Simulation summary

PBEsol predicts that the TiNbGe(101) surface (space group No. 129) (9.7 Å thin film) has a work function Φ of 3.33 eV.
r2SCAN predicts that a neutral vacant aluminum site (Va_Al) in YAu2Al2 (space group No. 139) (25-atom supercell) has a mean outward NN displacement Δr around the defect of -0.044 angstrom and a largest displacement magnitude among host-lattice atoms of 0.087 angstrom.
HSE06 gives the Sc5FeZn4(110) surface (space group No. 123) (9.1 Å thin film) a calculated band gap of 0.00 eV.
r2SCAN predicts that the Ba5Ag(101) surface (space group No. 123) (8.1 Å thin film) has an E_surf of 0.41 J m⁻².
N12 predicts that phosphorus incorporated on the arsenic sublattice (P_As) in La4SnAsS2 (space group No. 10) (1/4 substitution) (remark: doubtful: it includes the strain energy of another functional's geometry) has an energy of substitution of -0.06 eV.
SevenNet-0 (machine-learned potential) gives V2Ru (space group No. 63) a volume of 13.6 A^3/atom.
MACE-MPA-0 (machine-learned potential) gives the Cr2Rh5(001) surface (space group No. 15) (13.5 Å thin film) an E_surf of 2.48 J m⁻².
PBEsol gives Zn substituting for Si in Cu5Si (space group Cm) (1 in 6) an energy of substitution of -0.02 eV.
PBEsol gives Y2Ir3GaSi4 (space group No. 21) an electronic DOS in a window of about ±0.4 eV centered on the Fermi energy of 0.477 states/eV per atom.
HISS gives a (110)-oriented film of CaZnIn4 (about 13 Å thick, orientation given in the ordered crystal's axes, with lithium in place of the outermost calcium) an electronic DOS in a window of about ±0.2 eV centered on the Fermi energy of 0.302 states/eV per atom.
WC predicts that a neutral vacant tantalum site (Va_Ta) in TaCoAl5 (space group No. 123) (28-atom supercell) has an electronic DOS in a window of about ±0.4 eV centered on the Fermi energy of 0.400 states/eV per atom.
r2SCAN gives lead incorporated on the bismuth sublattice (Pb_Bi) in a sheet of AlBiSe (1/12 substitution) a cell parameter a of 3.891 angstrom, a lattice parameter b of 7.684 angstrom, a distance between the outermost atomic planes of 3.229 angstrom, an average nearest-neighbor distance at the 3-coordinate dopant site of 3.021 angstrom and a per-atom area change ΔA/A0 of -1.340 %.
PBEsol predicts that the FrAlPo2(100) surface (space group No. 15) (11.2 Å thin film) has an E_surf of 0.17 J m⁻².
HSE06 gives the BaScAgS2Se(110) surface (space group No. 63) (11.5 Å thin film) an ionization potential of 5.05 eV.
HSE06+D3(BJ) predicts that arsenic incorporated on the nitrogen sublattice (As_N) in AgH4WNS4 (space group No. 82) (1/4 substitution) has a calculated max. energy gap near EF of 2.557 eV and a calculated energy separation between the highest filled and lowest empty states of 2.557 eV.
r2SCAN gives ordered CsK0.5Rb0.5Te2Se (space group No. 8) a hole effective mass mh* harmonically averaged over directions of 1.761 m₀ and an excess enthalpy over a mechanical mixture of Cm Cs2KRbTe6 and Cm Cs2KRbSe6 of 48.51 meV per atom.
SCAN gives a neutral tantalum-on-iridium antisite defect (Ta_Ir) in MgTaIr2 (space group No. 123) (32-atom supercell) an electronic DOS in a window of about ±0.4 eV centered on the Fermi energy of 0.532 states/eV per atom.
HSE06 predicts that the (001) surface of InAl8 (space group I4/mmm) (4.0 Å film) (remark: doubtful: it includes the strain energy of another functional's geometry) has an E_surf of 0.88 J m⁻².
HSEsol predicts that VMoRu (space group P4/nmm) has an electronic DOS in a window of about ±0.2 eV centered on the Fermi energy of 0.477 states/eV per atom.
HSE06 gives the Sn3Ge4C(11-20) surface (space group No. 156) (10.1 Å thin film) a calculated band gap of 0.00 eV.
HSE06 gives the Sc5S6(010) surface (space group No. 12) (10.9 Å thin film) a work function Φ of 3.20 eV.
r2SCAN gives the Zr2TiGa2(101) surface (space group No. 127) (11.6 Å thin film) an E_surf of 2.10 J m⁻².
r2SCAN+rVV10 gives the ordered Mn2Ga0.5Al2.5(100) surface (space group No. 12) (11.8 Å thin film) an electronic DOS in a window of about ±0.2 eV centered on the Fermi energy of 0.514 states/eV per atom, a spin polarization P close to the Fermi level of -28.04 % and a largest local magnetic moment (spin contribution) of 4.047 μB.
r2SCAN predicts that a neutral vacant hydrogen site (Va_H) in Ba4N2HBr (space group No. 166) (32-atom supercell) has a net spin magnetization integrated over the cell of 1 μB and a largest local magnetic moment (spin contribution) of 0.044 μB.
HSE06 predicts that Zn substituting for Sc in YScPd (space group P31m) (1 in 9) has an electronic DOS in a window of about ±0.4 eV centered on the Fermi energy of 0.760 states/eV per atom.
PBEsol predicts that a neutral vacant scandium site (Va_Sc) in Ba3Sc2WO9 (space group No. 164) (30-atom cell, chemical potentials of the pure elements) has a formation enthalpy of 13.47 eV.
r2SCAN gives calcium incorporated on the yttrium sublattice (Ca_Y) (12-fold site) in Y2Pt5Si2 (space group No. 123) (1/8 substitution) an energy of substitution of 1.19 eV.
PBEsol gives zinc incorporated on the palladium sublattice (Zn_Pd) (site 1 of 5) in MgHf3Pd12 (space group No. 123) (1/24 substitution) an energy of substitution of -0.72 eV.
HSE12s gives the YSc2Ni3(110) surface (space group No. 123) (6.8 Å thin film) a work function Φ of 3.37 eV.
HSE06 predicts that the (010) surface of Sr6S5Se (space group C2/m) (6.4 Å film) has an electron affinity (EA) of 2.09 eV.
mBEEF gives vanadium incorporated on the silicon sublattice in hexagonal WSi2 (1/18 substitution) (remark: doubtful: it includes the strain energy of another functional's geometry) an energy of substitution of 0.68 eV.
r2SCAN predicts that indium incorporated on the niobium sublattice (In_Nb) in palmierite-type Ba3Nb2O8 (1/4 substitution) has a net spin magnetization integrated over the cell of 2 μB and a largest local magnetic moment (spin contribution) of 0.584 μB.